Computed values

crystal, space group, system, functional, remark, result
hexagonal cadmium(II) selenide, -, "(112̄0) slab, 6.4 Å film", DFT-PBE, doubtful: it includes the strain energy of another functional's geometry, surface energy σ 0.25 J m⁻²
LiSn₂As₂, -, "thin film exposing the (112̄0) face, about 8 Å thick, with Ga for the outermost Sn", DFT-PBEsol, -, N(E) within ~0.2 eV of E_F 0.275 states/eV per atom
MgZn3S2Se2, P3m1, "(11-20) surface, 3.9 Å film", DFT-PBEsol, -, surface energy σ 0.35 J m⁻²
beta-mercuric sulfide, #216, "neutral native S interstitial, 32-atom cell", DFT-PBEsol, -, largest atomic shift in the host crystal 1.113 Å